[DFT-r2SCAN] Ni substitutionals on Si sites at the (131) TB in C54 TiSi2, 2.74 solute atoms nm⁻², cell setting with a shortest and c longest: shortest nickel-silicon distance = 2.36 Å, shortest nickel-titanium distance = 2.54 Å, Bader partial charge on the Ni solute = -0.60 e, change in grain boundary normal expansion with respect to the clean boundary = -0.04 Å